{"compound": "monoclinic ScIn3Al2N6", "space_group": "Cm", "method": "PBEsol", "a-axis length [angstrom]": 12.41, "unit-cell edge length b [angstrom]": 3.367, "c-axis lattice parameter [angstrom]": 8.027}
{"compound": "monoclinic Zr2Sn2S7Se", "space_group": "Cm", "method": "r2SCAN", "a-axis length [angstrom]": 12.91, "unit-cell edge length b [angstrom]": 7.426, "c-axis lattice parameter [angstrom]": 7.388}
{"compound": "hexagonal MoVS4", "space_group": "P-6m2", "system": "antimony on the molybdenum site (Sb_Mo), 1 of 4 replaced", "method": "PBE+D3(BJ)", "a-axis length [angstrom]": 3.225, "c-axis lattice parameter [angstrom]": 11.69, "average bond length at the dopant site (6 nearest neighbors) [angstrom]": 2.536, "atomic volume change ΔΩ/Ω0 [%]": 4.118}
{"compound": "trigonal WMoSe2Te2", "space_group": "P3m1", "system": "chlorine on the selenium site (Cl_Se) (next to 3 Mo), 1 of 8 replaced", "method": "rev-vdW-DF2", "a-axis length [angstrom]": 3.410, "c-axis lattice parameter [angstrom]": 13.57, "average bond length at the dopant site (3 nearest neighbors) [angstrom]": 2.523, "atomic volume change ΔΩ/Ω0 [%]": -0.594}
{"compound": "monoclinic Sc5AlN6", "space_group": "C2/m", "system": "carbon on the nitrogen site (C_N) (next to 6 Sc), 1 of 12 replaced", "method": "PBE", "a-axis length [angstrom]": 16.39, "unit-cell edge length b [angstrom]": 3.150, "c-axis lattice parameter [angstrom]": 5.472, "average bond length at the dopant site (6 nearest neighbors) [angstrom]": 2.264, "atomic volume change ΔΩ/Ω0 [%]": 0.944}
{"compound": "Si3Ge3N8", "space_group": "Pm", "system": "Al substituting for Ge (site 1 of 3), 1 in 6", "method": "PBEsol", "a-axis length [angstrom]": 7.845, "unit-cell edge length b [angstrom]": 2.990, "c-axis lattice parameter [angstrom]": 7.847, "average bond length at the dopant site (4 nearest neighbors) [angstrom]": 1.828, "atomic volume change ΔΩ/Ω0 [%]": 0.324}
{"compound": "hexagonal MoN", "space_group": "P63/mmc", "system": "oxygen on the nitrogen site (O_N), 1 of 16 replaced", "method": "PBE", "a-axis length [angstrom]": 2.862, "c-axis lattice parameter [angstrom]": 11.44, "average bond length at the dopant site (6 nearest neighbors) [angstrom]": 2.240, "atomic volume change ΔΩ/Ω0 [%]": 0.393}
{"compound": "SiGeO4", "space_group": "Pnc2", "method": "r2SCAN", "a-axis length [angstrom]": 4.639, "unit-cell edge length b [angstrom]": 4.196, "c-axis lattice parameter [angstrom]": 5.181}